crystal	symmetry	theory	volume [Å³/atom]
Cs₃BiV₂O₈	P3̄m1, trigonal	BEEF-vdW	21